Q: What does HSE06 ΔSCF on r2SCAN+rVV10 geometries give for a surface Al atom (bonded to 3 O, and to C of the adsorbate; 0.6 Å above the adsorbate-free surface's top heavy atom) beside reacted ZnMe2 (split into CH3Zn (on O) and CH3 (on Al)) on bare (0001) surface of α-Al$_{2}$O$_{3}$ (surface coverage 0.73 nm⁻²) (remark: its lab check passed, but had no case like this; its calibration, in a metal, may not carry over; other products may be lower)?
A: The core-level Al 2p3/2 binding energy (from the vacuum level of the adsorbate-free surface, calibrated to one measured line) is 77.23 eV.

Task: estimate the r2SCAN ΔSCF on r2SCAN+rVV10 geometries result for an Al atom (bonded to O and 2 C, and to Ni of the surface) of intact adsorbed AlMe2(OiPr) on bare NiAl(110) surface (surface coverage 1.08 nm⁻²) (remark: its lab check passed, but had no case like this; its calibration, in a metal, may not carry over).
Answer: core-level Al 2p3/2 binding energy (from the Fermi level, calibrated to one measured line) 72.43 eV

Q: What does PBEsol ΔSCF on r2SCAN+rVV10 geometries give for a surface Al atom (bonded to 6 Ru and 3 Al, and to F of the adsorbate; level with the adsorbate-free surface's top heavy atom; one of 3 alike) beside reacted SF4 (split into FS (on Ru), F (on Al) and 2 × F (on Al and Ru)) on bare RuAl(110) surface (surface coverage 1.00 nm⁻²) (remark: its lab check passed, but had no case like this; its calibration, in a metal, may not carry over; other products may be lower)?
A: The core-level Al 2p3/2 binding energy (from the Fermi level, calibrated to one measured line) is 72.58 eV.

Q: What does r2SCAN ΔSCF on r2SCAN+rVV10 geometries give for a surface Al atom (bonded to 3 N, and to F of the adsorbate; 0.2 Å above the adsorbate-free surface's top heavy atom) beside reacted NF3 (split into N (on N) and 3 × F (on Al)) on bare AlN(10$\bar{1}$0) surface (surface coverage 1.08 nm⁻²) (remark: its lab check passed, but had no case like this; its calibration, in a metal, may not carry over; other products may be lower)?
A: The core-level Al 2p3/2 binding energy (from the vacuum level of the adsorbate-free surface, calibrated to one measured line) is 77.31 eV.